NbS2, 2D sheet, +1% biaxial strain in its plane by DFT-PBE -> lowest optical phonon at the zone centre (negative if imaginary) 200.5 cm⁻¹
InGaPSb [Pmm2], +2.4% biaxial strain in the (100) plane, other dimensions held by SevenNet-l3i5+D3(BJ) (machine-learned potential) -> lowest optical phonon at the zone centre (negative if imaginary) 71.70 cm⁻¹
AlCoCuTi [P4mm, #99] by PET-OMat-S (machine-learned potential) -> lowest optical phonon at the zone centre (negative if imaginary) 142.7 cm⁻¹
GaMg6NZn2 [P4/mmm, #123] by PET-OMat-S (machine-learned potential) -> lowest optical phonon at the zone centre (negative if imaginary) -124.5 cm⁻¹
trigonal Te, +2% biaxial strain in the (0001) plane, other dimensions held by r2SCAN+D4 -> lowest optical phonon at the zone centre (negative if imaginary) 82.29 cm⁻¹
MoSi8Ti2Zr [C222, #21] by SevenNet-0 (machine-learned potential) -> lowest optical phonon at the zone centre (negative if imaginary) 107.1 cm⁻¹
CdI2-type HfSe2 by PBE+D3(BJ) -> lowest optical phonon at the zone centre (negative if imaginary) 98.25 cm⁻¹
Ba2O6TiZr [P4mm, #99], -3% biaxial strain in the (001) plane by DFT-PBEsol -> lowest optical phonon at the zone centre (negative if imaginary) 62.44 cm⁻¹, mean electronic relative permittivity 5.294, long-wavelength refractive index (mean over directions) 2.301, birefringence (extraordinary less ordinary index) -0.114
Ge3Si2Sn [Imm2, #44], -1.2% biaxial strain in the (001) plane by DFT-PBEsol -> lowest optical phonon at the zone centre (negative if imaginary) 58.68 cm⁻¹
HfO6Pb2Zr [Fm-3m, #225] by DFT-PBEsol -> lowest optical phonon at the zone centre (negative if imaginary) -178.0 cm⁻¹
Ca3NP [Pm-3m] by DFT-r2SCAN -> lowest optical phonon at the zone centre (negative if imaginary) 104.8 cm⁻¹
Ge3Si [R-3m], +1% biaxial strain in the (0001) plane by Tersoff (force field) -> lowest optical phonon at the zone centre (negative if imaginary) 75.10 cm⁻¹
GaIn2Sb3 [Imm2, #44], +1.2% uniaxial strain along [100] by DFT-PBEsol -> lowest optical phonon at the zone centre (negative if imaginary) 39.61 cm⁻¹
NNb [I41md, #109], -2.25% biaxial strain in the (001) plane by DFT-r2SCAN -> lowest optical phonon at the zone centre (negative if imaginary) 226.4 cm⁻¹
wurtzite BAs [P63mc], -2% biaxial strain in the (0001) plane by DFT-PBE -> lowest optical phonon at the zone centre (negative if imaginary) 133.7 cm⁻¹, mean electronic relative permittivity 9.602, long-wavelength refractive index (mean over directions) 3.099, birefringence (extraordinary less ordinary index) 0.162 [experimental value: unstrained BAs (zincblende, F-43m): refractive index 3.29 (298 K)]
alpha-Ti [P63/mmc, #194], +1.5% uniaxial strain along [1-100], other dimensions held by DFT-PBE -> lowest optical phonon at the zone centre (negative if imaginary) 133.4 cm⁻¹
BGaP2 [R3m, #160], -1% biaxial strain in the (0001) plane by PET-OMAD-S (machine-learned potential) -> lowest optical phonon at the zone centre (negative if imaginary) 115.1 cm⁻¹
Ni5Si3 [Cmmm, #65] by MACE-MPA-0 (machine-learned potential) -> lowest optical phonon at the zone centre (negative if imaginary) -35.93 cm⁻¹
Li2O [Fm-3m], +1% biaxial strain in the (111) plane by PET-MAD-S 1.6 (machine-learned potential) -> lowest optical phonon at the zone centre (negative if imaginary) 443.4 cm⁻¹
As2Ga4NSb [Pmm2, #25] by PET-OMat-S (machine-learned potential) -> lowest optical phonon at the zone centre (negative if imaginary) 48.08 cm⁻¹
ordered Sn0.5Si0.5C [P3m1, #156], -2.25% biaxial strain in the (0001) plane by DFT-PBEsol -> lowest optical phonon at the zone centre (negative if imaginary) 162.7 cm⁻¹
α-BrNTi [Pmmn, #59], +0.75% biaxial strain in the (001) plane by PET-OMAD-S+D3(BJ) (machine-learned potential) -> lowest optical phonon at the zone centre (negative if imaginary) 71.65 cm⁻¹
BaSb2Ti [I4/mmm, #139] by SevenNet-l3i5 (machine-learned potential) -> lowest optical phonon at the zone centre (negative if imaginary) -64.03 cm⁻¹
InGaAlSb3 [P63mc] by PET-OMat-S (machine-learned potential) -> lowest optical phonon at the zone centre (negative if imaginary) 23.82 cm⁻¹
ordered Sr0.5Ca0.5O [R-3m, #166] by PW91 -> lowest optical phonon at the zone centre (negative if imaginary) 131.4 cm⁻¹
InS2Tl [I4/mcm, #140], on the lattice of TlInSe2 by SevenNet-l3i5 (machine-learned potential) -> lowest optical phonon at the zone centre (negative if imaginary) -28.80 cm⁻¹
ordered In0.5Ga0.5N [P3m1, #156], -2% biaxial strain in the (0001) plane by GFN1-xTB (tight binding) -> lowest optical phonon at the zone centre (negative if imaginary) 78.57 cm⁻¹
Ru2P [Fm-3m] by DFT-PBE -> lowest optical phonon at the zone centre (negative if imaginary) 197.4 cm⁻¹
NbO6ScSr2 [P4/mmm, #123] by PET-OMAD-S (machine-learned potential) -> lowest optical phonon at the zone centre (negative if imaginary) -101.3 cm⁻¹
Ge2LaMg2 [P-3m1, #164] by PET-OMat-S (machine-learned potential) -> lowest optical phonon at the zone centre (negative if imaginary) 105.2 cm⁻¹
rock-salt NTi [Fm-3m, #225], +1.2% biaxial strain in the (001) plane by DFT-PBE -> lowest optical phonon at the zone centre (negative if imaginary) 469.6 cm⁻¹
YScGa2N4 [Cm] by DFT-PBE -> lowest optical phonon at the zone centre (negative if imaginary) -217.6 cm⁻¹, mean electronic relative permittivity 9.720, long-wavelength refractive index (mean over directions) 3.118